When Cs₃AcBi₂Se₆ [C2/m, monoclinic] is calculated with r²SCAN shifted to the HSE06 gap + SOC, the calculated optical absorption onset relative to Eg is 0.11 eV, the direct absorption onset at α = 10 μm⁻¹ is 2.32 eV, the direct-transition absorption coefficient α(589 nm) is 0.34 per μm and the ideal solar cell efficiency η (thickness L = 0.5 μm, direct absorption) is 18.8 %. When CsCdMnCl6 [C2] is calculated with r²SCAN+U+rVV10 shifted to the HSE06 gap, the calculated optical absorption onset relative to Eg is 0.05 eV, the direct absorption onset at α = 10 μm⁻¹ is 2.85 eV, the direct-transition absorption coefficient α(589 nm) is 1.2 per μm and the ideal solar cell efficiency η (thickness L = 0.5 μm, direct absorption) is 12.8 %. When Li₃Ni₂Fe₂O₈ [P1̄, triclinic] is calculated with r²SCAN+U shifted to the HSE06 gap, the calculated optical absorption onset relative to Eg is 0.73 eV, the direct absorption onset at α = 10 μm⁻¹ is 2.28 eV, the direct-transition absorption coefficient α(589 nm) is 4.4 per μm and the ideal solar cell efficiency η (thickness L = 0.5 μm, direct absorption) is 14.3 %. We ran r²SCAN+rVV10 shifted to the HSE06 gap on Bi₂Te₇Cl₈ [P1̄, triclinic] and found that its calculated optical absorption onset relative to Eg is 0.00 eV, its direct absorption onset at α = 10 μm⁻¹ is 2.16 eV, its direct-transition absorption coefficient α(589 nm) is 6.5 per μm and its ideal solar cell efficiency η (thickness L = 0.5 μm, direct absorption) is 30.2 %. When skinnerite (Cu₃SbS₃) is calculated with r²SCAN shifted to the HSE06 gap, the calculated optical absorption onset relative to Eg is 0.31 eV, the direct absorption onset at α = 10 μm⁻¹ is 2.70 eV, the direct-transition absorption coefficient α(589 nm) is 1.2 per μm and the ideal solar cell efficiency η (thickness L = 0.5 μm, direct absorption) is 18.5 %. When CaGa₂As₂ [R3̄m, rhombohedral] is calculated with r²SCAN shifted to the HSE06 gap, the calculated optical absorption onset relative to Eg is 0.48 eV, the direct absorption onset at α = 10 μm⁻¹ is 2.27 eV, the direct-transition absorption coefficient α(589 nm) is 6.9 per μm and the ideal solar cell efficiency η (thickness L = 0.5 μm, direct absorption) is 7.5 %. When LiThBiS [P4/nmm] is calculated with r²SCAN shifted to the HSE06 gap, the calculated optical absorption onset relative to Eg is 0.53 eV, the direct absorption onset at α = 10 μm⁻¹ is 1.64 eV, the direct-transition absorption coefficient α(589 nm) is 30 per μm and the ideal solar cell efficiency η (thickness L = 0.5 μm, direct absorption) is 12.6 %. We ran r²SCAN+rVV10 shifted to the HSE06 gap on Ga₂Se₅ [C2/m, monoclinic] and found that its calculated optical absorption onset relative to Eg is 0.54 eV, its direct absorption onset at α = 10 μm⁻¹ is 2.58 eV, its direct-transition absorption coefficient α(589 nm) is 0.00 per μm and its ideal solar cell efficiency η (thickness L = 0.5 μm, direct absorption) is 11.9 %. When Sr₂PtAmO₆ [P2₁/c, monoclinic] is calculated with r²SCAN shifted to the HSE06 gap, the calculated optical absorption onset relative to Eg is 0.03 eV, the direct absorption onset at α = 10 μm⁻¹ is 2.13 eV, the direct-transition absorption coefficient α(589 nm) is 8.5 per μm and the ideal solar cell efficiency η (thickness L = 0.5 μm, direct absorption) is 21.5 %. When NaSr₃Sb₂H [Immm, orthorhombic] is calculated with r²SCAN+rVV10 shifted to the HSE06 gap, the calculated optical absorption onset relative to Eg is 0.12 eV, the direct absorption onset at α = 10 μm⁻¹ is 2.44 eV, the direct-transition absorption coefficient α(589 nm) is 4.4 per μm and the ideal solar cell efficiency η (thickness L = 0.5 μm, direct absorption) is 27.1 %. When Bi2NiMnO6 [P21/c] is calculated with r²SCAN+U shifted to the HSE06 gap, the calculated optical absorption onset relative to Eg is 0.46 eV, the direct absorption onset at α = 10 μm⁻¹ is 3.01 eV, the direct-transition absorption coefficient α(589 nm) is 0.0091 per μm and the ideal solar cell efficiency η (thickness L = 0.5 μm, direct absorption) is 12.0 %. We ran r²SCAN+rVV10 shifted to the HSE06 gap on Cd₂GeSe₄ [I4̄2m, tetragonal] and found that its calculated optical absorption onset relative to Eg is 0.05 eV, its direct absorption onset at α = 10 μm⁻¹ is 3.10 eV, its direct-transition absorption coefficient α(589 nm) is 0.00 per μm and its ideal solar cell efficiency η (thickness L = 0.5 μm, direct absorption) is 13.9 %. When BaGeSe₃ [P2₁/c, monoclinic] is calculated with r²SCAN+rVV10 shifted to the HSE06 gap, the calculated optical absorption onset relative to Eg is 0.22 eV, the direct absorption onset at α = 10 μm⁻¹ is 2.93 eV, the direct-transition absorption coefficient α(589 nm) is 0.00 per μm and the ideal solar cell efficiency η (thickness L = 0.5 μm, direct absorption) is 8.1 %. When Li₂Hg₂IrO₆ [C2/m, monoclinic] is calculated with r²SCAN shifted to the HSE06 gap, the calculated optical absorption onset relative to Eg is 0.11 eV, the direct absorption onset at α = 10 μm⁻¹ is 1.50 eV, the direct-transition absorption coefficient α(589 nm) is 0.23 per μm and the ideal solar cell efficiency η (thickness L = 0.5 μm, direct absorption) is 25.1 %. We ran r²SCAN+U shifted to the HSE06 gap on CrP₄O₁₂ [C2/c, monoclinic] and found that its calculated optical absorption onset relative to Eg is 0.00 eV, its direct absorption onset at α = 10 μm⁻¹ is 0.81 eV and its ideal solar cell efficiency η (thickness L = 0.5 μm, direct absorption) is 24.2 %. We ran r²SCAN+rVV10 shifted to the HSE06 gap on Sb₂S₃ [P2₁/c, monoclinic] and found that its calculated optical absorption onset relative to Eg is 0.22 eV, its direct absorption onset at α = 10 μm⁻¹ is 2.89 eV, its direct-transition absorption coefficient α(589 nm) is 0.00 per μm and its ideal solar cell efficiency η (thickness L = 0.5 μm, direct absorption) is 13.3 %.